r2SCAN+D3(BJ) gives Ta₃NbO₁₀ [Pm] a mean electron effective mass of 0.67 electron masses.
DFT-PBE gives MnGeO₄ [Cmmm] (+2% biaxial strain parallel to (001), zero out-of-plane strain) (remark: doubtful: the gap is so narrow that the bands may be inverted) a mean electron effective mass of 0.40 electron masses.